First-principles data

Formula & Case & Method & Remark & Result \\
\hline
oxygen vacancy (V_O) in amorphous indium gallium zinc oxide with In:Ga:Zn = 2:3:1 & 174-atom sample no. 6, Fermi level at the conduction band minimum, against ½O2 & HSE06 (relaxed in HSE06) & a learned potential made the glass; not checked against measurements; a lower path may be missing & formation plus migration energy for long-range diffusion, from the lowest-energy site, charge state +2 3.94 eV \\
H_i in low-density a-InGaZnO4 (ρ = 4.75 g/cm³) & 168-atom sample no. 7, Fermi level at the conduction band minimum, against ½H2 & r2SCAN & a learned potential made the glass; the activation energy is too high, to judge by measurements & formation plus migration energy for long-range diffusion, from the lowest-energy site, charge state +1 0.43 eV \\
interstitial H in amorphous In-Ga oxide (In:Ga = 1:1) & 180-atom sample no. 6, Fermi level at the conduction band minimum, against ½H2 & HSE06 & a learned potential made the glass; the activation energy is too high, to judge by measurements & formation plus migration energy for long-range diffusion, from the lowest-energy site, charge state +1 0.47 eV \\
an O vacancy in amorphous Ga-Zn oxide (Ga:Zn = 1:5) & 150-atom sample no. 3, Fermi level at the conduction band minimum, against ½O2 & HSE06 (relaxed in HSE06) & a learned potential made the glass; not checked against measurements & formation plus migration energy for long-range diffusion, from the lowest-energy site, charge state +2 4.71 eV \\
an O vacancy in amorphous In-Ga-Zn oxide (In:Ga:Zn = 2:1:2) & 161-atom sample no. 7, Fermi level at the conduction band minimum, against ½O2 & HSE06 & a learned potential made the glass; not checked against measurements; the highest saddle's energy is only estimated & formation plus migration energy for long-range diffusion, from the lowest-energy site, charge state +2 3.08 eV \\
H interstitial in 5:1:6 (In:Ga:Zn) amorphous In-Ga-Zn oxide & 162-atom sample no. 6, Fermi level at the conduction band minimum, against ½H2 & DD-PBE0 & a learned potential made the glass; the activation energy is too high, to judge by measurements & formation plus migration energy for long-range diffusion, from the lowest-energy site, charge state +1 0.50 eV \\
H interstitial in amorphous Ga-Zn-O (Ga:Zn = 5:1) & 174-atom sample no. 8, Fermi level at the conduction band minimum, against ½H2 & HISS & a learned potential made the glass; the activation energy is too high, to judge by measurements & formation plus migration energy for long-range diffusion, from the lowest-energy site, charge state +1 1.63 eV \\
oxygen vacancy in amorphous mixed In–Ga oxide, metal ratio In:Ga = 2:1 & 180-atom sample no. 6, Fermi level at the conduction band minimum, against ½O2 & HSE06 & a learned potential made the glass; not checked against measurements; corrected for the glass's own relaxation & formation plus migration energy for long-range diffusion, from the lowest-energy site, charge state +2 3.04 eV \\
oxygen vacancy (V_O) in amorphous indium gallium zinc oxide with In:Ga:Zn = 10:1:1 & 177-atom sample no. 6, Fermi level at the conduction band minimum, against ½O2 & HISS & a learned potential made the glass; not checked against measurements; corrected for the glass's own relaxation & formation plus migration energy for long-range diffusion, from the lowest-energy site, charge state +2 2.83 eV \\
H interstitial in amorphous Ga-Zn-O (Ga:Zn = 1:1) & 162-atom sample no. 2, Fermi level at the conduction band minimum, against ½H2 & HSE06 & a learned potential made the glass; the activation energy is too high, to judge by measurements & formation plus migration energy for long-range diffusion, from the lowest-energy site, charge state +1 0.91 eV \\
oxygen vacancy (V_O) in amorphous indium gallium zinc oxide with In:Ga:Zn = 1:1:4 & 156-atom sample no. 2, Fermi level at the conduction band minimum, against ½O2 & HISS & a learned potential made the glass; not checked against measurements; corrected for the glass's own relaxation & formation plus migration energy for long-range diffusion, from the lowest-energy site, charge state +2 4.45 eV \\
oxygen vacancy (V_O) in amorphous indium gallium zinc oxide with In:Ga:Zn = 4:2:3 & 168-atom sample no. 1, Fermi level at the conduction band minimum, against ½O2 & HSE06 & a learned potential made the glass; not checked against measurements & formation plus migration energy for long-range diffusion, from the lowest-energy site, charge state +2 3.56 eV \\